{"compound": "reaction SiO* → O* + Si* on Si-terminated Mo3Si(110) precovered with 11.8 O per nm²", "system": "surface cell area 1.35 nm²", "method": "RPBE//rev-vdW-DF2", "remark": "the layer has a lower arrangement that the search missed; the barrier may be too high, as the path starts above the reactants' lowest state; the saddle has no imaginary mode on a rigid slab; the surface itself rearranges; the layer rearranges into a higher form than its reference, and a lower one may exist; any barrier to entering the layer is left out", "transition-state energy referenced to the vapor-phase reactant [eV]": -0.19}
{"compound": "reaction RhCl3* → RhCl2* + Cl* on Si-terminated MnP-type RhSi(011) (axes b < a < c) precovered with 7.6 CH3 per nm²", "system": "surface cell area 1.58 nm²", "method": "RPBE//rev-vdW-DF2", "remark": "the layer rearranges into a higher form than its reference, and a lower one may exist; the search may have missed a lower arrangement of the layer", "transition-state energy referenced to the vapor-phase reactant [eV]": 0.27, "ΔΔE_TS (covered − clean, each vs. gas phase) [eV]": 3.15}